When a free-standing (001) film of 4 cation layers cut from polar orthorhombic (Pca21) Hf0.5Zr0.5O2 (polar axis c, Hf and Zr in alternate planes, with 2 × (O replaced by 2 F) on each face per 26 Å² cell, faces named by its polarization as cut) is calculated with r2SCAN+rVV10 (remark: not checked against measurements; the film left that phase as it relaxed, and what it became depends on the search), the mean cation Bader charge in cation layer 1 (counted from the polarization's positive face) is 2.77 e, the mean cation Bader charge in cation layer 2 (counted from the polarization's positive face) is 2.66 e, the mean cation Bader charge in cation layer 3 (counted from the polarization's positive face) is 2.66 e and the mean cation Bader charge in cation layer 4 (counted from the polarization's positive face) is 2.77 e.
When a free-standing (111) slab of polar orthorhombic (Pca21) ZrO$_{2}$ with 5 cation layers (polar axis [001], NH occupying surface O sites at a coverage of 2 per 46 Å² on each face) is calculated with r2SCAN+rVV10 (remark: not checked against measurements), the mean cation Bader charge in cation layer 1 (counted from the polarization's positive face) is 2.61 e, the mean cation Bader charge in cation layer 2 (counted from the polarization's positive face) is 2.68 e, the mean cation Bader charge in cation layer 3 (counted from the polarization's positive face) is 2.68 e, the mean cation Bader charge in cation layer 4 (counted from the polarization's positive face) is 2.64 e and the mean cation Bader charge in cation layer 5 (counted from the polarization's positive face) is 2.63 e.
When a rhombohedral HfO$_{2}$ (111) slab model (space group R3, No. 146, 5 cation layers, no substrate) (positive termination with F⁻ attached, negative termination with O substituted by F, 1 of each per 44 Å² in-plane cell, indices in the 5.1 × 5.1 × 5.1 Å basis) is calculated with r2SCAN+rVV10 (remark: not checked against measurements; it may have no barrier to the lower form; only metastable), the mean cation Bader charge in cation layer 1 (counted from the polarization's positive face) is 2.65 e, the mean cation Bader charge in cation layer 2 (counted from the polarization's positive face) is 2.66 e, the mean cation Bader charge in cation layer 3 (counted from the polarization's positive face) is 2.66 e, the mean cation Bader charge in cation layer 4 (counted from the polarization's positive face) is 2.67 e and the mean cation Bader charge in cation layer 5 (counted from the polarization's positive face) is 2.65 e.